Calculated properties

Te4Se5 [P1], ordered P1 structure with 67% unlike-atom pairs / PET-OMAD-S (machine-learned potential) / energy relative to the P1 order with 89% unlike pairs 12.22 meV/atom